Computed values

[DFT-r2SCAN] Si0.5Ge0.5(100), with OH on each dimer's Si and H on its Ge, on alternate sides of the row, recoil ejection of H from the surface, kick along the outward normal to the H atom, which has 1 H-O bond to the surface and is outermost, 1.22 nm² cell at 0 K: initial length of the H–O bond to the surface = 0.96 Å, initial Bader charge of the H recoil atom = 0.66 e, avg. Bader charge (bonded O neighbors, pre-kick) = -1.46 e